Computed values

r2SCAN gives intermetallic Cu11Zn13 (#25) (spin polarization neglected) a formation energy of -0.1 eV/atom.
r2SCAN+rVV10 predicts that the silver gallium niobium sulfide AgGaNb2S5 (#47) has a formation energy of -0.7 eV/atom.
r2SCAN gives FeHLaSi (#129) a formation energy of -0.6 eV/atom.
r2SCAN predicts that the calcium tantalum tungsten carbide CaTaWC (#38) (spin polarization neglected) has a formation energy of -0.2 eV/atom.
r2SCAN+rVV10 predicts that the sodium palladium platinum telluride Na4PdPtTe4 (#26) has a formation energy of -0.8 eV/atom.
HSE06 gives the aluminum tungsten oxide Al6WO12 (#2) a formation energy of -2.9 eV/atom.
r2SCAN+rVV10 gives CHfO4 (#187) a formation energy of -2.4 eV/atom.
r2SCAN+U gives the sodium strontium nickel oxide NaSr2Ni2O6 (#15) a formation energy of -1.8 eV/atom.
r2SCAN gives the barium cobalt nitride BaCo4N2 (#141) a formation energy of 0.0 eV/atom.
r2SCAN gives the strontium magnesium sulfide Sr2Mg3S5 (#12) a formation energy of -1.9 eV/atom.
r2SCAN gives the calcium zirconium oxide CaZrO (#129) a formation energy of -2.0 eV/atom.
r2SCAN predicts that intermetallic W3In (#11) has a formation energy of 0.0 eV/atom.